First-principles data

We ran r²SCAN + one-dimensional multiphonon theory with HSE06 coupling on a complex of substitutional gallium on the silicon site and a silicon vacancy (GaSi–VSi) in 4H-CSi (on the hexagonal site of Si and the quasi-cubic site of Si, net spin 3 μB at charge -2 and 2 μB at charge -3) (remark: the spin is unsure; the pair isn't bound at some charges; from an extrapolated curve; such values missed their lab check badly, and real capture can be far faster) and found that its direct multiphonon capture cross-section at 300 K (electron capture at charge -2) is 6.8e-21 cm².